First-principles data

DFT (HSE06) predicts that MnMgGe₂O₆ (space group R3) (start: HSE06) has a HSE06 starting-point band gap for G0W0 of 3.81 eV.
HSEsol gives SnScCsS₄ (space group P1̄) a theoretical E_g^dir of 2.46 eV and a mass density of 3.58 g/cm³.